Ba₂NiF₆ (I4/mmm) / r²SCAN+U and HSE06 / static dielectric constant ε_0 12.1